Calculated properties

With PBEsol, we obtain for a nanosheet of Bi₃Sb₃Se₃Te₂S₄ (remark: doubtful: the cell and its end members may not have kept one structure) a mixing energy relative to isostructural BiSbSeTe₂ and BiSbSeS₂ sheets of 2.912 meV atom⁻¹.